First-principles data

When FrHO (Cmc21) is calculated with DFT-PBEsol, the shear modulus (Hill average) is 11.00 GPa, the Young's modulus (Hill average) is 28.48 GPa, the Poisson's ratio (Hill average) is 0.295, the longitudinal speed of sound in a polycrystal is 2.305 km/s, the transverse speed of sound in a polycrystal is 1.244 km/s and the elastic Debye temperature is 155.8 K.
When the intermetallic Hf5Bi4 (001) surface (I4/m, No. 87) (film thickness 3.8 Å) is calculated with PET-OMat-S (machine-learned potential), the surface energy is 1.04 J/m2.
We ran DFT-r2SCAN on intermetallic Nb2V3Al (R-3m, No. 166) and found that its lattice constant a is 4.907 Å and its lattice constant c is 13.13 Å.
When a neutral vacant aluminum site (site 1 of 3) in intermetallic Y2RhAl8 (P4/mmm, No. 123) (relative to the pure elements, supercell of 33 atoms) is calculated with DFT-PBEsol, the defect formation energy is 1.54 eV.
We ran r²SCAN+rVV10 on a neutral vacant hafnium site in Hf4NiSi (hafnium nickel silicide) (P4/mcc, No. 124) (relative to the pure elements, supercell of 24 atoms) (remark: doubtful: it includes the strain energy of another functional's geometry) and found that its defect formation energy is 3.59 eV.
We ran DFT-r2SCAN on antimony-site silicon (site 1 of 4) in Al7P2AsSb4 (R3m, No. 160) (substituted fraction x = 1/16) and found that its lattice constant a is 4.152 Å, its lattice constant c is 71.84 Å, its mean distance from the doped site to its 4 nearest neighbours is 2.431 Å and its change in volume per atom is -1.065 %.
When S substituting for Cl in ZrCl2I2 (P2/c) (1 in 12) is calculated with MACE-MPA-0+D3(BJ) (machine-learned potential), the substitution energy is 1.44 eV.
When CaMgSb (I4/mmm) is calculated with DFT-PBEsol, the density of states within about 0.4 eV of the Fermi level is 0.224 states/eV per atom.
When the intermetallic YScGa (100) surface (P4/nmm, No. 129) (film thickness 8.5 Å) is calculated with HSEsol, the work function is 2.84 eV.
We ran DFT (LDA) on a neutral vacant zinc site in intermetallic SrZn (Pnma, No. 62) (32-site supercell) and found that its density of states within about 0.4 eV of the Fermi level is 0.888 states/eV per atom.
We ran sX-LDA on the (11-20) face of scandium polonide (ScPo) (P63/mmc, No. 194) (film thickness 8.0 Å) (remark: doubtful: the gap is so narrow that the bands may be crossed or inverted) and found that its computed smallest direct gap is 0.258 eV.
When the intermetallic Cu7Al6 (10-11) surface (R-3m, No. 166) (film thickness 12.4 Å) is calculated with PET-OMat-S (machine-learned potential), the surface energy is 1.19 J/m2.
When manganese-site cobalt (site 1 of 2) in intermetallic Mn2FeNi (I-4m2, No. 119) (substituted fraction x = 1/16) is calculated with DFT-r2SCAN (remark: doubtful: a reported test of magnetic order or of stability may not show what is said of it), the net spin moment of the cell is 84.68 μB and the largest spin moment on one atom is 3.718 μB.
We ran r²SCAN+SOC on the intermetallic LuPb2 (110) surface (I4/mmm, No. 139) (film thickness 10.9 Å) and found that its surface energy is 0.61 J/m2.
When SrY2F8 (strontium yttrium fluoride) (C2, No. 5) is calculated with DFT-PBEsol, the energy of formation is -4.06 eV/atom.
When the intermetallic HfTiNbPd (110) surface (P4mm, No. 99) (film thickness 4.6 Å) is calculated with DFT-r2SCAN, the mean distance to the nearest neighbour is 2.593 Å, the distance between the film's outermost nuclei is 2.479 Å and the shortest distance between two atoms is 2.533 Å.